Computed values

Calculations on Al6Re (Cmcm) (stoichiometric crystal) with PBEsol + transition-state theory with r2SCAN vibrations (remark: the same calculation in r2SCAN missed its lab check on diffusion in compounds; a lower path may exist) yield a diffusion activation energy Q of Al along [010] for net transport, not tracer diffusion, at 300 °C of 1.80 eV, a log10 of the mass-transport (non-tracer) diffusion coefficient of Al along the b axis in cm²/s at 100 °C of -26.3, a log10 of the mass-transport (non-tracer) diffusion coefficient of Al along the b axis in cm²/s at 300 °C of -17.8 and a log10 of the mass-transport (non-tracer) diffusion coefficient of Al along the b axis in cm²/s at 400 °C of -15.4.